When HfV2O6 (P-3m1, trigonal) is calculated with DFT (PBE), the mean NN distance is 2.047 Å, the cell parameter a is 3.465 Å, the c-axis lattice parameter is 8.425 Å and the mean bond length between the V site and its 8 nearest neighbours is 2.085 Å. We ran DFT (PBEsol) on δ-niobium nitride (remark: doubtful) and found that its electronic density of states at the Fermi level N(E_F) is 0.476 states/eV per atom and its mean Fermi speed is 8.275 10⁵ m/s.